Relaxed structures from a DFT study of these cases:
- bis(N,N'-diisopropylacetamidinato)cobalt adsorbed on bare TiN(100)
- the reaction Co(iPr-amd)2 → C16H33CoN4* + H* (by C-H scission, with the H going to the surface's N; Co(iPr-amd)2 = bis(N,N'-diisopropylacetamidinato)cobalt) on bare TiN(100)

They can include metastable forms and reference structures, such as a clean host or a free molecule. Learned potentials proposed many of the starting structures, and made any amorphous part.

A slab (C16CoH34N84Ti80), relaxed in r2SCAN+rVV10 with the first 80 atoms held:
215
Lattice="13.3585 0 0 0 13.3585 0 0 0 30" pbc="T T F"
N 0 0 6
N 6.679 0 6
Ti 4.676 0.668 6
Ti 11.355 0.668 6
N 2.672 1.336 6
N 9.351 1.336 6
Ti 0.668 2.004 6
Ti 7.347 2.004 6
N 5.343 2.672 6
N 12.023 2.672 6
Ti 3.34 3.34 6
Ti 10.019 3.34 6
N 1.336 4.008 6
N 8.015 4.008 6
Ti 6.011 4.676 6
Ti 12.691 4.676 6
N 4.008 5.343 6
N 10.687 5.343 6
Ti 2.004 6.011 6
Ti 8.683 6.011 6
N 0 6.679 6
N 6.679 6.679 6
Ti 4.676 7.347 6
Ti 11.355 7.347 6
N 2.672 8.015 6
N 9.351 8.015 6
Ti 0.668 8.683 6
Ti 7.347 8.683 6
N 5.343 9.351 6
N 12.023 9.351 6
Ti 3.34 10.019 6
Ti 10.019 10.019 6
N 1.336 10.687 6
N 8.015 10.687 6
Ti 6.011 11.355 6
Ti 12.691 11.355 6
N 4.008 12.023 6
N 10.687 12.023 6
Ti 2.004 12.691 6
Ti 8.683 12.691 6
Ti 0 0 8.112
Ti 6.679 0 8.112
N 4.676 0.668 8.112
N 11.355 0.668 8.112
Ti 2.672 1.336 8.112
Ti 9.351 1.336 8.112
N 0.668 2.004 8.112
N 7.347 2.004 8.112
Ti 5.343 2.672 8.112
Ti 12.023 2.672 8.112
N 3.34 3.34 8.112
N 10.019 3.34 8.112
Ti 1.336 4.008 8.112
Ti 8.015 4.008 8.112
N 6.011 4.676 8.112
N 12.691 4.676 8.112
Ti 4.008 5.343 8.112
Ti 10.687 5.343 8.112
N 2.004 6.011 8.112
N 8.683 6.011 8.112
Ti 0 6.679 8.112
Ti 6.679 6.679 8.112
N 4.676 7.347 8.112
N 11.355 7.347 8.112
Ti 2.672 8.015 8.112
Ti 9.351 8.015 8.112
N 0.668 8.683 8.112
N 7.347 8.683 8.112
Ti 5.343 9.351 8.112
Ti 12.023 9.351 8.112
N 3.34 10.019 8.112
N 10.019 10.019 8.112
Ti 1.336 10.687 8.112
Ti 8.015 10.687 8.112
N 6.011 11.355 8.112
N 12.691 11.355 8.112
Ti 4.008 12.023 8.112
Ti 10.687 12.023 8.112
N 2.004 12.691 8.112
N 8.683 12.691 8.112
N 6.678 0.002 10.24
Ti 4.656 0.67 10.235
Ti 11.376 0.684 10.242
N 9.356 1.335 10.237
Ti 0.671 1.993 10.245
Ti 7.343 2.006 10.228
N 5.339 2.67 10.235
Ti 3.324 3.311 10.239
Ti 10.036 3.333 10.236
N 1.335 4.003 10.233
N 8.017 4.005 10.237
Ti 12.688 4.646 10.233
Ti 6.008 4.676 10.223
N 4.004 5.338 10.233
N 10.688 5.34 10.24
Ti 2.003 6.009 10.221
Ti 8.678 6.007 10.222
N 6.678 6.679 10.236
N 13.356 6.674 10.231
Ti 11.351 7.344 10.22
Ti 4.677 7.352 10.222
N 2.672 8.017 10.235
N 9.35 8.013 10.236
Ti 0.67 8.69 10.218
Ti 7.349 8.682 10.223
N 5.343 9.354 10.238
N 12.022 9.353 10.229
Ti 3.335 10.028 10.233
Ti 10.018 10.019 10.22
N 1.336 10.697 10.233
N 8.014 10.688 10.237
Ti 6.009 11.358 10.229
Ti 12.693 11.369 10.234
N 4.004 12.025 10.235
N 10.691 12.028 10.232
Ti 8.692 12.69 10.228
N 0.003 0.004 10.268
N 2.668 1.335 10.272
N 12.03 2.667 10.265
Ti 2.003 12.717 10.252
Ti 6.691 0.001 12.229
Ti 9.353 1.34 12.227
Ti 5.338 2.674 12.233
Ti 1.333 4.017 12.245
Ti 8.01 4.008 12.23
Ti 4.01 5.349 12.221
Ti 10.687 5.345 12.232
Ti 6.678 6.679 12.232
Ti 13.353 6.689 12.215
Ti 2.672 8.013 12.226
Ti 9.348 8.012 12.231
Ti 5.345 9.347 12.234
Ti 12.015 9.341 12.215
Ti 1.325 10.68 12.239
Ti 8.012 10.685 12.23
Ti 4.015 12.017 12.24
Ti 10.682 12.016 12.238
Ti 13.357 0.007 12.35
N 0.684 2.012 12.331
N 4.69 0.668 12.378
N 11.34 0.662 12.361
Ti 2.679 1.332 12.442
N 7.35 2.005 12.399
Ti 12.034 2.666 12.385
N 3.337 3.35 12.353
N 10.017 3.344 12.383
N 6.008 4.678 12.387
N 12.686 4.69 12.356
N 2.005 6.022 12.374
N 8.681 6.01 12.393
N 4.675 7.347 12.39
N 11.352 7.347 12.389
N 0.661 8.678 12.372
N 7.346 8.682 12.391
N 3.339 10.013 12.396
N 10.015 10.01 12.374
N 12.685 11.348 12.364
N 6.016 11.353 12.394
N 2.008 12.675 12.368
N 8.682 12.688 12.396
H 11.379 11.709 14.42
H 4.87 3.087 14.545
H 0.842 5.167 14.452
H 1.262 3.414 14.553
H 1.586 10.137 14.562
N 2.554 1.2 14.708
N 12.375 2.569 14.743
H 13.246 10.675 14.667
H 4.55 12.866 14.657
H 3.561 11.386 14.815
H 9.148 2.1 14.897
H 3.347 3.904 14.887
Co 0.149 0.898 14.984
H 12.011 4.648 14.968
H 9.783 11.165 15.021
H 9.988 3.627 15.132
C 0.767 4.259 15.053
C 2.496 13.234 15.128
H 9.535 0.091 15.186
C 11.273 1.914 15.239
C 0.765 10.393 15.247
C 3.744 12.388 15.22
C 4.075 3.204 15.288
C 10.703 11.69 15.283
C 12.68 3.875 15.379
N 11.526 0.653 15.45
C 9.95 2.591 15.463
N 1.319 12.799 15.451
C 3.477 1.865 15.691
H 4.347 1.209 15.836
H 0.545 9.477 15.802
C 10.411 13.107 15.755
H 1.348 4.441 15.958
H 11.219 11.095 16.038
H 4.549 3.653 16.164
C 1.194 11.522 16.166
H 4.105 12.248 16.244
H 9.651 2.556 16.512
H 2.174 11.258 16.578
C 12.501 3.836 16.898
H 1.926 2.639 16.999
H 12.687 12.184 17.003
C 2.794 1.981 17.058
H 11.464 3.687 17.196
C 10.039 13.115 17.238
H 13.095 3.023 17.324
H 12.841 4.777 17.336
C 0.258 11.741 17.346
H 2.444 1.009 17.409
H 9.209 12.426 17.416
H 9.736 0.745 17.581
H 3.486 2.385 17.802
H 10.883 12.792 17.849
H 0.045 10.799 17.857
H 0.706 12.432 18.062

A slab (C16CoH34N84Ti80, net moment 2.3 μB), relaxed in r2SCAN+rVV10 with the first 80 atoms held:
215
Lattice="13.3585 0 0 0 13.3585 0 0 0 30" pbc="T T F"
N 0 0 6
N 6.679 0 6
Ti 4.676 0.668 6
Ti 11.355 0.668 6
N 2.672 1.336 6
N 9.351 1.336 6
Ti 0.668 2.004 6
Ti 7.347 2.004 6
N 5.343 2.672 6
N 12.023 2.672 6
Ti 3.34 3.34 6
Ti 10.019 3.34 6
N 1.336 4.008 6
N 8.015 4.008 6
Ti 6.011 4.676 6
Ti 12.691 4.676 6
N 4.008 5.343 6
N 10.687 5.343 6
Ti 2.004 6.011 6
Ti 8.683 6.011 6
N 0 6.679 6
N 6.679 6.679 6
Ti 4.676 7.347 6
Ti 11.355 7.347 6
N 2.672 8.015 6
N 9.351 8.015 6
Ti 0.668 8.683 6
Ti 7.347 8.683 6
N 5.343 9.351 6
N 12.023 9.351 6
Ti 3.34 10.019 6
Ti 10.019 10.019 6
N 1.336 10.687 6
N 8.015 10.687 6
Ti 6.011 11.355 6
Ti 12.691 11.355 6
N 4.008 12.023 6
N 10.687 12.023 6
Ti 2.004 12.691 6
Ti 8.683 12.691 6
Ti 0 0 8.112
Ti 6.679 0 8.112
N 4.676 0.668 8.112
N 11.355 0.668 8.112
Ti 2.672 1.336 8.112
Ti 9.351 1.336 8.112
N 0.668 2.004 8.112
N 7.347 2.004 8.112
Ti 5.343 2.672 8.112
Ti 12.023 2.672 8.112
N 3.34 3.34 8.112
N 10.019 3.34 8.112
Ti 1.336 4.008 8.112
Ti 8.015 4.008 8.112
N 6.011 4.676 8.112
N 12.691 4.676 8.112
Ti 4.008 5.343 8.112
Ti 10.687 5.343 8.112
N 2.004 6.011 8.112
N 8.683 6.011 8.112
Ti 0 6.679 8.112
Ti 6.679 6.679 8.112
N 4.676 7.347 8.112
N 11.355 7.347 8.112
Ti 2.672 8.015 8.112
Ti 9.351 8.015 8.112
N 0.668 8.683 8.112
N 7.347 8.683 8.112
Ti 5.343 9.351 8.112
Ti 12.023 9.351 8.112
N 3.34 10.019 8.112
N 10.019 10.019 8.112
Ti 1.336 10.687 8.112
Ti 8.015 10.687 8.112
N 6.011 11.355 8.112
N 12.691 11.355 8.112
Ti 4.008 12.023 8.112
Ti 10.687 12.023 8.112
N 2.004 12.691 8.112
N 8.683 12.691 8.112
N 0.003 0 10.234
Ti 4.694 0.652 10.245
Ti 11.363 0.673 10.217
N 2.677 1.331 10.235
N 9.352 1.337 10.232
Ti 0.667 2.006 10.224
Ti 7.336 1.993 10.228
N 5.344 2.667 10.23
N 12.023 2.675 10.235
Ti 3.348 3.328 10.231
Ti 10.025 3.352 10.218
N 1.339 4.004 10.238
N 8.017 4.009 10.233
Ti 6.011 4.672 10.228
Ti 12.69 4.676 10.223
N 4.007 5.34 10.233
N 10.685 5.35 10.237
Ti 2 6.003 10.221
Ti 8.678 6.027 10.231
N 6.68 6.684 10.226
N 13.357 6.678 10.236
Ti 11.352 7.348 10.229
Ti 4.687 7.353 10.218
N 2.671 8.012 10.228
N 9.344 8.022 10.239
Ti 0.663 8.681 10.216
N 12.017 9.354 10.233
Ti 3.361 10.02 10.225
Ti 10.001 10.021 10.228
N 1.34 10.685 10.231
Ti 12.691 11.356 10.216
N 10.683 12.026 10.232
Ti 2.007 12.692 10.225
Ti 8.658 12.678 10.226
Ti 7.331 8.708 10.26
N 5.342 9.351 10.278
N 8.011 10.689 10.277
Ti 6.02 11.348 10.277
N 4.014 12.018 10.265
N 6.679 13.354 10.262
Ti 0.001 0 12.23
Ti 2.666 1.337 12.228
Ti 9.371 1.347 12.213
Ti 5.348 2.675 12.249
Ti 12.025 2.674 12.232
Ti 1.338 4.007 12.234
Ti 8.026 4.008 12.22
Ti 3.999 5.337 12.221
Ti 10.684 5.35 12.235
Ti 6.682 6.661 12.239
Ti 13.356 6.68 12.232
Ti 2.645 8.006 12.212
Ti 9.352 8.026 12.242
Ti 12.029 9.355 12.223
Ti 1.324 10.684 12.217
Ti 10.702 12.033 12.216
Ti 6.706 0.042 12.347
N 4.66 7.325 12.328
N 3.311 10.003 12.338
Ti 3.988 12.007 12.297
N 8.715 12.715 12.322
N 4.668 0.662 12.356
N 11.362 0.674 12.39
N 0.669 2.004 12.391
N 7.368 2.017 12.359
N 3.335 3.335 12.393
N 10.026 3.347 12.392
N 6.012 4.673 12.381
N 12.691 4.678 12.389
N 1.999 6.007 12.395
N 8.688 6.014 12.392
N 11.355 7.353 12.394
N 0.661 8.681 12.385
N 7.346 8.685 12.372
Ti 5.301 9.29 12.391
N 10.03 10.036 12.362
Ti 8.032 10.714 12.382
N 6.001 11.355 12.38
N 12.692 11.357 12.392
N 1.999 12.684 12.388
H 6.779 7.515 14.22
H 5.14 1.622 14.329
Co 5.885 11.242 14.401
H 3.239 0.243 14.523
H 6.128 3.12 14.516
H 9.989 9.148 14.621
H 8.318 8.54 14.659
N 7.031 13.351 14.731
H 6.164 5.928 14.833
H 4.154 7.056 14.781
N 4.905 9.043 14.785
N 7.939 11.229 14.763
H 1.765 9.744 14.878
C 5.804 2.186 14.989
C 6.27 6.996 15.039
C 8.057 12.555 15.033
H 7.914 1.883 15.118
H 10.187 12.562 15.095
H 2.456 8.158 15.214
C 9.101 9.022 15.242
C 3.868 9.798 15.195
N 4.059 11.11 15.199
C 4.919 7.656 15.304
H 9.47 0.792 15.385
C 7.011 1.323 15.399
C 2.507 9.213 15.484
C 3.318 0.052 15.595
H 2.061 11.69 15.592
C 9.361 13.085 15.585
C 8.619 10.365 15.771
H 4.323 0.327 15.908
H 5.202 2.472 15.854
H 6.942 7.107 15.892
C 3.084 11.95 15.903
H 2.597 0.682 16.12
H 9.358 8.366 16.076
H 9.508 10.877 16.145
H 2.186 9.31 16.521
H 6.737 9.707 16.583
H 9.482 12.939 16.66
C 4.663 7.548 16.812
C 6.979 1.172 16.924
C 7.655 10.181 16.942
H 4.817 6.513 17.127
H 3.657 7.832 17.111
H 6.077 0.632 17.221
H 7.838 0.636 17.321
H 6.954 2.158 17.393
H 5.372 8.174 17.359
H 7.383 11.148 17.374
C 3.22 11.752 17.418
H 8.092 9.56 17.729
H 3.102 10.711 17.718
H 4.217 12.073 17.73
H 2.481 12.351 17.954

A slab (C16CoH34N84Ti80, net moment 1.3 μB), relaxed in r2SCAN+rVV10 with the first 80 atoms held:
215
Lattice="13.3585 0 0 0 13.3585 0 0 0 30" pbc="T T F"
N 0 0 6
N 6.679 0 6
Ti 4.676 0.668 6
Ti 11.355 0.668 6
N 2.672 1.336 6
N 9.351 1.336 6
Ti 0.668 2.004 6
Ti 7.347 2.004 6
N 5.343 2.672 6
N 12.023 2.672 6
Ti 3.34 3.34 6
Ti 10.019 3.34 6
N 1.336 4.008 6
N 8.015 4.008 6
Ti 6.011 4.676 6
Ti 12.691 4.676 6
N 4.008 5.343 6
N 10.687 5.343 6
Ti 2.004 6.011 6
Ti 8.683 6.011 6
N 0 6.679 6
N 6.679 6.679 6
Ti 4.676 7.347 6
Ti 11.355 7.347 6
N 2.672 8.015 6
N 9.351 8.015 6
Ti 0.668 8.683 6
Ti 7.347 8.683 6
N 5.343 9.351 6
N 12.023 9.351 6
Ti 3.34 10.019 6
Ti 10.019 10.019 6
N 1.336 10.687 6
N 8.015 10.687 6
Ti 6.011 11.355 6
Ti 12.691 11.355 6
N 4.008 12.023 6
N 10.687 12.023 6
Ti 2.004 12.691 6
Ti 8.683 12.691 6
Ti 0 0 8.112
Ti 6.679 0 8.112
N 4.676 0.668 8.112
N 11.355 0.668 8.112
Ti 2.672 1.336 8.112
Ti 9.351 1.336 8.112
N 0.668 2.004 8.112
N 7.347 2.004 8.112
Ti 5.343 2.672 8.112
Ti 12.023 2.672 8.112
N 3.34 3.34 8.112
N 10.019 3.34 8.112
Ti 1.336 4.008 8.112
Ti 8.015 4.008 8.112
N 6.011 4.676 8.112
N 12.691 4.676 8.112
Ti 4.008 5.343 8.112
Ti 10.687 5.343 8.112
N 2.004 6.011 8.112
N 8.683 6.011 8.112
Ti 0 6.679 8.112
Ti 6.679 6.679 8.112
N 4.676 7.347 8.112
N 11.355 7.347 8.112
Ti 2.672 8.015 8.112
Ti 9.351 8.015 8.112
N 0.668 8.683 8.112
N 7.347 8.683 8.112
Ti 5.343 9.351 8.112
Ti 12.023 9.351 8.112
N 3.34 10.019 8.112
N 10.019 10.019 8.112
Ti 1.336 10.687 8.112
Ti 8.015 10.687 8.112
N 6.011 11.355 8.112
N 12.691 11.355 8.112
Ti 4.008 12.023 8.112
Ti 10.687 12.023 8.112
N 2.004 12.691 8.112
N 8.683 12.691 8.112
N 6.673 0 10.224
Ti 4.659 0.685 10.224
Ti 11.41 0.666 10.241
N 9.354 1.334 10.238
Ti 7.333 2.009 10.222
N 5.333 2.675 10.228
N 12.025 2.669 10.249
Ti 10.013 3.346 10.206
N 8.012 4.007 10.232
Ti 12.71 4.65 10.227
Ti 6.007 4.666 10.227
N 4.008 5.338 10.224
N 10.689 5.34 10.229
Ti 2.001 5.994 10.205
Ti 8.678 6.01 10.221
N 6.676 6.677 10.237
N 13.355 6.673 10.23
Ti 4.675 7.349 10.22
Ti 11.346 7.339 10.23
N 2.671 8.009 10.225
N 9.348 8.011 10.234
Ti 0.67 8.688 10.224
Ti 7.348 8.683 10.216
N 5.343 9.351 10.234
N 12.023 9.353 10.236
Ti 3.335 10.018 10.231
Ti 10.017 10.016 10.223
N 1.338 10.693 10.232
N 8.012 10.684 10.23
Ti 6.016 11.349 10.214
Ti 12.701 11.382 10.216
N 4.001 12.029 10.239
N 10.69 12.026 10.231
Ti 8.685 12.684 10.22
N 0.007 0.009 10.299
N 2.672 1.339 10.274
Ti 0.683 2.011 10.27
Ti 3.311 3.327 10.262
N 1.337 4.005 10.291
Ti 1.967 12.727 10.252
Ti 9.32 1.335 12.22
Ti 5.363 2.677 12.244
Ti 8.01 4.011 12.224
Ti 4.015 5.351 12.213
Ti 10.683 5.374 12.237
Ti 0 6.681 12.214
Ti 6.681 6.678 12.231
Ti 2.677 8.007 12.224
Ti 9.336 8.009 12.23
Ti 11.989 9.261 12.218
Ti 5.333 9.352 12.229
Ti 1.418 10.628 12.221
Ti 8.001 10.671 12.227
Ti 4.027 12.011 12.224
Ti 10.59 12.046 12.211
Ti 6.689 13.347 12.21
N 4.702 0.654 12.347
N 0.707 2.035 12.347
Ti 11.942 2.695 12.306
N 12.67 4.713 12.335
N 2.016 6.032 12.293
N 11.32 0.644 12.363
Ti 2.765 1.333 12.403
N 7.35 2.005 12.383
N 10.001 3.333 12.366
N 3.349 3.362 12.39
N 6.014 4.682 12.388
N 8.668 6.01 12.388
N 4.684 7.341 12.377
N 11.344 7.338 12.405
N 0.667 8.674 12.395
N 7.342 8.679 12.386
N 3.358 10.011 12.41
N 10.012 10.012 12.391
N 6.015 11.349 12.384
N 12.668 11.287 12.364
N 2.017 12.66 12.367
N 8.669 12.69 12.396
Ti 1.338 4.061 12.501
Ti 0.095 0.071 12.654
H 12.746 11.681 13.355
Co 0.04 2.417 14.133
H 5.745 1.927 14.356
H 10.288 4.466 14.449
H 3.461 5.156 14.414
N 0.598 0.51 14.609
H 4.483 3.199 14.589
H 1.808 7.381 14.643
N 2.836 1.134 14.683
H 3.59 7.397 14.705
H 5.133 12.979 14.728
N 1.502 4.739 14.759
H 1.664 11.473 14.822
C 13.203 12.66 14.775
H 0.166 10.516 14.915
H 11.256 0.197 15.018
C 5.009 2.36 15.046
H 11.252 5.85 15.042
H 10.672 2.214 15.181
C 2.718 5.452 15.173
C 2.684 7.001 15.176
C 0.647 11.452 15.232
H 11.282 11.793 15.189
C 1.753 0.725 15.303
C 10.704 4.952 15.339
N 12.891 3.756 15.414
C 11.834 12.719 15.407
C 4.03 1.294 15.536
C 0.461 4.704 15.585
C 4.754 13.314 15.698
H 5.593 2.749 15.883
H 9.856 5.259 15.958
C 11.593 3.937 16.071
H 4.095 12.536 16.087
C 10.867 2.61 16.182
H 2.655 7.416 16.187
H 0.739 11.376 16.326
H 5.605 0.058 16.376
H 3.705 1.618 16.53
H 3.293 3.831 16.488
C 3.301 4.92 16.487
H 11.865 12.8 16.506
H 4.333 5.261 16.605
H 12.694 6.255 16.566
H 11.465 1.88 16.728
H 9.91 2.737 16.695
C 0.27 5.709 16.704
H 1.065 6.437 16.748
C 1.649 0.55 16.8
H 0.654 0.199 17.057
H 11.756 4.3 17.092
H 2.388 13.221 17.215
H 1.792 1.521 17.284
H 2.736 5.266 17.352
H 0.205 5.205 17.671

A slab (C16CoH34N84Ti80, net moment 1.9 μB), relaxed in r2SCAN+rVV10 with the first 80 atoms held:
215
Lattice="13.3585 0 0 0 13.3585 0 0 0 30" pbc="T T F"
N 0 0 6
N 6.679 0 6
Ti 4.676 0.668 6
Ti 11.355 0.668 6
N 2.672 1.336 6
N 9.351 1.336 6
Ti 0.668 2.004 6
Ti 7.347 2.004 6
N 5.343 2.672 6
N 12.023 2.672 6
Ti 3.34 3.34 6
Ti 10.019 3.34 6
N 1.336 4.008 6
N 8.015 4.008 6
Ti 6.011 4.676 6
Ti 12.691 4.676 6
N 4.008 5.343 6
N 10.687 5.343 6
Ti 2.004 6.011 6
Ti 8.683 6.011 6
N 0 6.679 6
N 6.679 6.679 6
Ti 4.676 7.347 6
Ti 11.355 7.347 6
N 2.672 8.015 6
N 9.351 8.015 6
Ti 0.668 8.683 6
Ti 7.347 8.683 6
N 5.343 9.351 6
N 12.023 9.351 6
Ti 3.34 10.019 6
Ti 10.019 10.019 6
N 1.336 10.687 6
N 8.015 10.687 6
Ti 6.011 11.355 6
Ti 12.691 11.355 6
N 4.008 12.023 6
N 10.687 12.023 6
Ti 2.004 12.691 6
Ti 8.683 12.691 6
Ti 0 0 8.112
Ti 6.679 0 8.112
N 4.676 0.668 8.112
N 11.355 0.668 8.112
Ti 2.672 1.336 8.112
Ti 9.351 1.336 8.112
N 0.668 2.004 8.112
N 7.347 2.004 8.112
Ti 5.343 2.672 8.112
Ti 12.023 2.672 8.112
N 3.34 3.34 8.112
N 10.019 3.34 8.112
Ti 1.336 4.008 8.112
Ti 8.015 4.008 8.112
N 6.011 4.676 8.112
N 12.691 4.676 8.112
Ti 4.008 5.343 8.112
Ti 10.687 5.343 8.112
N 2.004 6.011 8.112
N 8.683 6.011 8.112
Ti 0 6.679 8.112
Ti 6.679 6.679 8.112
N 4.676 7.347 8.112
N 11.355 7.347 8.112
Ti 2.672 8.015 8.112
Ti 9.351 8.015 8.112
N 0.668 8.683 8.112
N 7.347 8.683 8.112
Ti 5.343 9.351 8.112
Ti 12.023 9.351 8.112
N 3.34 10.019 8.112
N 10.019 10.019 8.112
Ti 1.336 10.687 8.112
Ti 8.015 10.687 8.112
N 6.011 11.355 8.112
N 12.691 11.355 8.112
Ti 4.008 12.023 8.112
Ti 10.687 12.023 8.112
N 2.004 12.691 8.112
N 8.683 12.691 8.112
N 6.677 0 10.234
Ti 4.665 0.676 10.22
Ti 11.369 0.695 10.24
N 9.353 1.334 10.234
Ti 7.347 2.004 10.229
N 5.342 2.674 10.233
Ti 3.327 3.31 10.241
Ti 10.032 3.334 10.223
N 1.336 4.01 10.245
N 8.016 4.007 10.235
Ti 12.681 4.642 10.238
Ti 6.007 4.677 10.224
N 4.005 5.339 10.236
N 10.687 5.343 10.235
Ti 2.002 6.011 10.223
Ti 8.682 6.012 10.228
N 6.678 6.679 10.237
N 13.355 6.674 10.237
Ti 11.355 7.348 10.226
Ti 4.679 7.355 10.221
N 2.671 8.015 10.234
N 9.351 8.013 10.237
Ti 0.669 8.689 10.222
Ti 7.348 8.682 10.224
N 12.021 9.35 10.233
N 5.343 9.354 10.238
Ti 3.334 10.018 10.225
Ti 10.015 10.015 10.222
N 1.34 10.695 10.232
N 8.016 10.686 10.237
Ti 12.695 11.349 10.218
Ti 6.015 11.352 10.226
N 4.008 12.023 10.237
N 10.69 12.028 10.24
Ti 2.009 12.719 10.24
Ti 8.685 12.69 10.221
N 0.001 0.001 10.256
N 2.672 1.336 10.266
Ti 0.672 2.008 10.26
N 12.024 2.668 10.264
Ti 9.339 1.33 12.234
Ti 5.355 2.677 12.235
Ti 8.004 4.015 12.224
Ti 4.02 5.347 12.225
Ti 10.686 5.35 12.233
Ti 6.678 6.68 12.234
Ti 13.35 6.694 12.229
Ti 2.67 8.014 12.229
Ti 9.349 8.014 12.235
Ti 12.018 9.349 12.225
Ti 5.342 9.35 12.235
Ti 1.344 10.676 12.235
Ti 8.015 10.687 12.234
Ti 4.013 12.013 12.227
Ti 10.675 12.022 12.229
Ti 6.69 13.352 12.223
N 4.691 0.658 12.347
N 0.673 2.009 12.312
Ti 1.339 4.066 12.26
Ti 13.356 13.316 12.278
N 11.343 0.653 12.382
Ti 2.708 1.329 12.44
N 7.348 2.004 12.387
Ti 11.997 2.662 12.43
N 10.01 3.346 12.35
N 3.347 3.357 12.381
N 6.013 4.679 12.393
N 12.685 4.694 12.36
N 2.003 6.028 12.365
N 8.679 6.013 12.393
N 4.677 7.349 12.39
N 11.351 7.35 12.394
N 0.665 8.683 12.39
N 7.347 8.683 12.39
N 3.343 10.016 12.395
N 10.016 10.016 12.391
N 6.014 11.352 12.395
N 12.681 11.352 12.368
N 2.015 12.672 12.37
N 8.682 12.686 12.392
Co 0.652 1.834 14.224
H 0.186 10.841 14.4
H 5.321 1.726 14.472
H 9.431 2.277 14.461
N 2.64 1.402 14.624
N 12.163 2.597 14.642
H 10.384 4.478 14.698
H 2.433 5.627 14.658
H 3.285 3.318 14.865
H 11.45 0.722 14.977
H 4.286 12.753 15.035
H 0.062 6.341 15.141
C 12.388 3.876 15.151
H 11.437 5.817 15.239
H 1.736 10.575 15.242
C 2.339 0.213 15.273
N 0.26 4.242 15.298
N 1.067 13.343 15.342
C 9.788 1.956 15.444
C 4.963 2.138 15.421
C 3.449 2.379 15.398
C 11.188 4.764 15.383
C 0.685 10.84 15.372
C 11.299 1.697 15.451
H 5.487 3.077 15.62
H 9.258 1.043 15.73
C 2.077 5.839 15.666
C 0.578 5.59 15.773
C 3.465 12.701 15.758
H 2.306 6.884 15.894
H 3.176 11.664 15.896
H 0.219 10.05 15.968
C 0.475 12.197 16.047
H 12.756 12.39 16.01
H 9.492 2.738 16.147
H 5.263 1.425 16.193
H 10.785 4.657 16.394
H 2.615 5.209 16.375
H 3.863 13.067 16.708
C 2.913 2.549 16.818
H 1.858 2.828 16.795
H 12.875 1.419 16.904
C 11.803 1.619 16.89
C 0.156 5.801 17.23
H 3.469 3.333 17.339
H 11.287 0.827 17.439
H 3.022 1.633 17.405
H 11.626 2.559 17.42
H 12.439 5.733 17.377
C 0.864 12.164 17.527
H 0.485 6.782 17.58
H 1.891 11.828 17.676
H 0.634 5.04 17.852
H 0.759 13.152 17.976
H 0.21 11.474 18.065
